| Crystal | Symmetry | System | Theory | Result |
|---|---|---|---|---|
| Co4S5 | I-4 | transition: Néel | PBE linear response | Curie-Weiss temperature by linear response -287 K |
| MoNiP | Pnma | - | r²SCAN | energy of formation -0.5 eV per atom |
| ScPdAs | P-62m | - | r²SCAN | net moment 0.0 μB per atom |
| YSbO4 | P2/c | - | r²SCAN | volume 13 Å³ per atom |